second intermediate in the aqueous cleavage of the Ge-Si bond of GeH(SiH3)(OH)-SiH3 (a cluster model of SiGe) by water (helped by H3PO4), 3 further explicit waters, etchant at 1 mol/L, direct path with no adduct; at this point: with the bond broken and a new group on the center
functional: B3LYP-D4/C-PCM
Ge-Si distance (bond to the leaving group): 4.154 Å

second saddle point along the reaction coordinate for Ge–Si cleavage by OH⁻ in water (SiGe modeled as a Ge(SiH3)(OH)2-SiH3 cluster), 2 further explicit waters, etchant at 1 mol/L, associative path; at this point: Ge-Si breaks
functional: B3LYP-D4/C-PCM
Ge-Si distance (bond to the leaving group): 3.462 Å
magnitude of the imaginary frequency: 30 cm-1